Within LAK on r2SCAN geometries, an O atom (bonded to 3 Ga; 2.78 Å from the defect) at an O vacancy (charge 0; the missing O was bonded to 3 Ga; nearest metals Ga at 1.4 Å, Ga at 1.7 Å, Ga at 2.3 Å, Ga at 3.3 Å and Ga at 3.4 Å) in amorphous-phase Ga2O3 (remark: such values missed their lab check; a learned potential made the glass; includes a lasting rearrangement of the glass) is found to have a quadrupole coupling C_Q of ¹⁷O of 4.91 MHz.
Within HSE06 on r2SCAN geometries, an O atom (bonded to 1 Ga and 2 Zn; 2.92 Å from the defect) at an O vacancy holding two H (charge 0; as two H on metals; the missing O was bonded to 1 Ga and 2 Zn; nearest metals Ga at 1.8 Å, Zn at 2.0 Å, Zn at 2.1 Å, Zn at 2.8 Å and Zn at 3.7 Å) in amorphous gallium-zinc oxide (1:1 Ga:Zn) (remark: such values missed their lab check; a learned potential made the glass) is found to have a quadrupole coupling C_Q of ¹⁷O of 3.79 MHz.
An O atom (bonded to 4 In; 3.63 Å from the defect) at an O vacancy with one H 3.8 Å away (charge -1; as H on metal; the missing O was bonded to 3 In and 1 Zn; the metals nearest to the vacant site are Zn at 1.8 Å, In at 1.8 Å, In at 2.2 Å, Zn at 2.9 Å and In at 3.2 Å) in amorphous In-Zn oxide (In:Zn = 2:1) was studied in r2SCAN (remark: such values missed their lab check; a learned potential made the glass; it may ionize in a larger cell; metals trap two of the electrons, and in HSE06 such forms are almost never as stable as charge +1), where its quadrupole coupling C_Q of ¹⁷O equals -1.35 MHz and its field-gradient asymmetry η equals 0.83.
An O atom (bonded to 1 In, 1 Ga and 1 Zn; 3.74 Å from the defect) at interstitial H (charge -1; as H on metal; nearest metals Zn at 1.7 Å, In at 2.0 Å, Zn at 2.8 Å, In at 3.3 Å and Zn at 3.4 Å) in amorphous In-Ga-Zn oxide (In:Ga:Zn = 1:1:4) was studied in HSE06 on r2SCAN geometries (remark: such values missed their lab check; a learned potential made the glass; usually not the lowest form at this charge), where its quadrupole coupling C_Q of ¹⁷O equals 4.88 MHz.
Within LAK on r2SCAN geometries, an O atom (bonded to 2 In and 2 Zn at 1.99 to 2.18 Å) in amorphous In-Ga-Zn oxide (In:Ga:Zn = 3:1:1) (defect-free, quenched sample 6) (remark: such values missed their lab check; a learned potential made the glass) is found to have a quadrupole coupling C_Q of ¹⁷O of -1.77 MHz.
An O atom (bonded to 4 Zn; 3.01 Å from the defect) at interstitial H (charge -1; as H on metal; nearest metals Zn at 1.6 Å, Zn at 1.7 Å, Zn at 2.9 Å, Zn at 3.2 Å and Zn at 3.2 Å) in amorphous indium-zinc oxide (1:5 In:Zn) was studied in LAK on r2SCAN geometries (remark: such values missed their lab check; a learned potential made the glass; usually not the lowest form at this charge; includes a lasting rearrangement of the glass), where its quadrupole coupling C_Q of ¹⁷O equals 1.43 MHz.
An O atom (bonded to 4 In; 3.50 Å from the defect) at an O vacancy holding two H (charge +2; as one H on metal and a hydroxyl; the missing O was bonded to 1 In and 2 Zn; nearest metals Zn at 1.9 Å, Zn at 2.0 Å, In at 2.1 Å, In at 3.3 Å and Ga at 3.4 Å) in amorphous oxide with a metal composition of In:Ga:Zn = 3:1:2 was studied in LAK on r2SCAN geometries (remark: such values missed their lab check; a learned potential made the glass), where its quadrupole coupling C_Q of ¹⁷O equals 4.15 MHz.
Within HSE06 on r2SCAN geometries, an O atom (bonded to 2 In, 1 Ga and 1 Zn; 2.84 Å from the defect) at interstitial H (charge -1; as a hydroxyl; nearest metals Zn at 2.3 Å, Zn at 2.4 Å, Ga at 2.6 Å, In at 2.6 Å and In at 3.0 Å) in amorphous oxide with a metal composition of In:Ga:Zn = 1:3:2 (remark: such values missed their lab check; a learned potential made the glass; metals trap two of the electrons, and in HSE06 such forms are almost never as stable as charge +1) is found to have a quadrupole coupling C_Q of ¹⁷O of 3.06 MHz.
Within HSE06 on r2SCAN geometries, an O atom (bonded to 3 Ga; 2.72 Å from the defect) at an O vacancy holding one H (charge +1; as H on metal; the missing O was bonded to 1 In and 2 Ga; nearest metals Ga at 1.7 Å, In at 2.2 Å, Ga at 2.8 Å, Ga at 3.0 Å and Ga at 3.3 Å) in amorphous indium-gallium oxide (1:5 In:Ga) (remark: such values missed their lab check; a learned potential made the glass; includes a lasting rearrangement of the glass) is found to have a quadrupole coupling C_Q of ¹⁷O of 5.48 MHz.
An O atom (bonded to 3 In and 1 Zn at 2.05 to 2.33 Å) in amorphous indium-zinc oxide (5:1 In:Zn) (melt-quench model no. 7, without defects) was studied in r2SCAN with semicore states (remark: such values missed their lab check; a learned potential made the glass), where its quadrupole coupling C_Q of ¹⁷O equals 1.78 MHz.
Within HSE06 on r2SCAN geometries, an O atom (bonded to 1 In and 2 Ga; to 1 In, 2 Ga and 1 Zn without the defect; 2.68 Å from the defect) at an O vacancy (charge 0; the missing O was bonded to 2 In, 1 Ga and 1 Zn; nearest metals Zn at 1.7 Å, In at 2.1 Å, In at 2.1 Å, Ga at 2.5 Å and In at 3.3 Å) in amorphous oxide with a metal composition of In:Ga:Zn = 1:2:1 (remark: such values missed their lab check; a learned potential made the glass) is found to have a quadrupole coupling C_Q of ¹⁷O of 4.00 MHz.
Within r2SCAN, an O atom (bonded to 3 In and 1 Zn; 3.54 Å from the defect) at interstitial H (charge +1; as a hydroxyl; nearest metals Zn at 2.4 Å, In at 2.5 Å, In at 2.6 Å, In at 2.7 Å and In at 3.0 Å) in amorphous In-Ga-Zn oxide (In:Ga:Zn = 5:1:6) (remark: such values missed their lab check; a learned potential made the glass; the structure isn't a minimum in HSE06) is found to have a quadrupole coupling C_Q of ¹⁷O of 3.17 MHz and a field-gradient asymmetry η of 0.23.
Within r2SCAN with semicore states, an O atom (bonded to 1 Ga and 2 Zn at 1.80 to 1.95 Å) in amorphous oxide with a metal composition of In:Ga:Zn = 1:3:6 (melt-quench model no. 6, without defects) (remark: such values missed their lab check; a learned potential made the glass) is found to have a quadrupole coupling C_Q of ¹⁷O of -2.95 MHz.
An O atom (bonded to 3 In and 1 Ga at 1.90 to 2.32 Å) in amorphous indium-gallium oxide (2:1 In:Ga) (melt-quench model no. 7, without defects) was studied in LAK on r2SCAN geometries (remark: such values missed their lab check; a learned potential made the glass), where its quadrupole coupling C_Q of ¹⁷O equals -2.62 MHz.
An O atom (bonded to 2 In, 1 Ga and 1 Zn; 2.76 Å from the defect) at interstitial H (charge -1; as a hydroxyl; nearest metals Zn at 2.6 Å, Zn at 2.7 Å, In at 2.7 Å, Ga at 3.0 Å and Zn at 3.2 Å) in amorphous oxide with a metal composition of In:Ga:Zn = 2:1:2 was studied in LAK on r2SCAN geometries (remark: such values missed their lab check; a learned potential made the glass; it may ionize in a larger cell; metals trap two of the electrons, and in HSE06 such forms are almost never as stable as charge +1; includes a lasting rearrangement of the glass), where its quadrupole coupling C_Q of ¹⁷O equals 2.06 MHz.
Within r2SCAN with semicore states, an O atom (bonded to 1 In and 3 Ga at 1.88 to 2.25 Å) in amorphous indium-gallium oxide (1:1 In:Ga) (melt-quench model no. 6, without defects) (remark: such values missed their lab check; a learned potential made the glass) is found to have a quadrupole coupling C_Q of ¹⁷O of 2.82 MHz.
An O atom (bonded to 4 In; 3.48 Å from the defect) at interstitial H (charge +1; as a hydroxyl; nearest metals In at 2.7 Å, In at 2.7 Å, In at 2.7 Å, In at 3.2 Å and In at 3.2 Å) in amorphous In-Ga-Zn oxide (In:Ga:Zn = 10:1:1) was studied in LAK on r2SCAN geometries (remark: such values missed their lab check; a learned potential made the glass; the structure isn't a minimum in HSE06), where its quadrupole coupling C_Q of ¹⁷O equals 2.36 MHz.
Within r2SCAN, an O atom (bonded to 3 In; 2.65 Å from the defect) at an O vacancy holding two H (charge 0; as two H on metals; the missing O was bonded to 1 In and 3 Zn; nearest metals In at 2.0 Å, Zn at 2.1 Å, Zn at 2.1 Å, Zn at 2.3 Å and In at 3.3 Å) in amorphous In-Zn oxide (In:Zn = 1:3) (remark: such values missed their lab check; a learned potential made the glass) is found to have a quadrupole coupling C_Q of ¹⁷O of 4.88 MHz and a field-gradient asymmetry η of 0.37.
An O atom (bonded to 2 In and 1 Ga; 1.65 Å from the defect) at interstitial H (charge +1; as a hydroxyl; nearest metals Ga at 2.3 Å, Ga at 2.4 Å, In at 2.5 Å, Ga at 3.0 Å and In at 3.0 Å) in amorphous indium-gallium oxide (1:2 In:Ga) was studied in LAK on r2SCAN geometries (remark: such values missed their lab check; a learned potential made the glass), where its quadrupole coupling C_Q of ¹⁷O equals -3.44 MHz.
Within r2SCAN, an O atom (bonded to 2 Ga and 1 Zn; 3.31 Å from the defect) at interstitial H (charge -1; as a hydroxyl; nearest metals Ga at 2.5 Å, Zn at 2.7 Å, In at 2.7 Å, Ga at 3.0 Å and In at 3.0 Å) in amorphous In-Ga-Zn oxide (In:Ga:Zn = 1:4:1) (remark: such values missed their lab check; a learned potential made the glass; it may ionize in a larger cell; metals trap two of the electrons, and in HSE06 such forms are almost never as stable as charge +1; includes a lasting rearrangement of the glass) is found to have a quadrupole coupling C_Q of ¹⁷O of 3.94 MHz and a field-gradient asymmetry η of 0.69.
An O atom (bonded to 4 Zn; 3.07 Å from the defect) (the lower in coupling of 2 such) at interstitial H (charge -1; as H on metal; nearest metals Zn at 1.6 Å, Zn at 1.7 Å, Zn at 2.8 Å, Zn at 3.1 Å and Zn at 3.2 Å) in amorphous Ga-Zn oxide (Ga:Zn = 1:5) was studied in LAK on r2SCAN geometries (remark: such values missed their lab check; a learned potential made the glass; usually not the lowest form at this charge; includes a lasting rearrangement of the glass), where its quadrupole coupling C_Q of ¹⁷O equals -1.62 MHz.
Within HSE06 on r2SCAN geometries, an O atom (bonded to 3 In; 2.44 Å from the defect) at interstitial H (charge -1; as a hydroxyl; nearest metals Zn at 2.3 Å, Zn at 2.4 Å, In at 2.8 Å, Zn at 3.0 Å and In at 3.0 Å) in amorphous indium-zinc oxide (1:2 In:Zn) (remark: such values missed their lab check; a learned potential made the glass; it may ionize in a larger cell; metals trap two of the electrons, and in HSE06 such forms are almost never as stable as charge +1) is found to have a quadrupole coupling C_Q of ¹⁷O of 6.05 MHz.
An O atom (bonded to 2 In, 1 Ga and 1 Zn; 2.78 Å from the defect) at an O vacancy with one H 3.5 Å away (charge -1; as H on metal; the missing O was bonded to 1 In and 3 Zn; the metals nearest to the vacant site are In at 1.6 Å, In at 1.8 Å, Zn at 2.0 Å, Zn at 3.6 Å and In at 3.9 Å) in amorphous InGaZnO4 (cooled at 270 K/ps) was studied in HSE06 on r2SCAN geometries (remark: such values missed their lab check; a learned potential made the glass; metals trap two of the electrons, and in HSE06 such forms are almost never as stable as charge +1; includes a lasting rearrangement of the glass; the sign means little, as η is near 1), where its quadrupole coupling C_Q of ¹⁷O equals -3.49 MHz.
An O atom (bonded to 3 Ga and 1 Zn; to 1 In and 3 Ga without the defect; 2.65 Å from the defect) at interstitial H (charge -1; as H on metal; nearest metals Ga at 1.6 Å, In at 1.9 Å, Ga at 2.9 Å, In at 3.3 Å and Ga at 3.4 Å) in amorphous oxide with a metal composition of In:Ga:Zn = 2:3:1 was studied in LAK on r2SCAN geometries (remark: such values missed their lab check; a learned potential made the glass; usually not the lowest form at this charge; includes a lasting rearrangement of the glass; the sign means little, as η is near 1), where its quadrupole coupling C_Q of ¹⁷O equals 2.64 MHz.